rhombohedral ZnSiN2 (space group R3m) by DFT (PBE) => cell length a 3.086 Å, c-axis length 15.69 Å
monoclinic Y2TaNbO8 (space group C2), Sc-for-Y substitution (site 1 of 2), 1 in every 4 substituted by DFT (PBEsol) => cell length a 6.910 Å, lattice parameter b 10.79 Å, c-axis length 5.022 Å, average of the 8 shortest interatomic distances from the doping site 2.260 Å, change in average atomic volume -2.580 %
ZrNb3Si2C6 (space group P3m1) by r2SCAN meta-GGA => cell length a 3.310 Å, c-axis length 16.79 Å
monoclinic CdGaAlTe4 (space group C2) by DFT (PBEsol) => cell length a 8.631 Å, lattice parameter b 11.83 Å, c-axis length 6.106 Å, ρ_calc 5.417 g/cc, mean nearest-neighbor separation 2.658 Å, average bond length from Cd to its 4 closest atoms 2.802 Å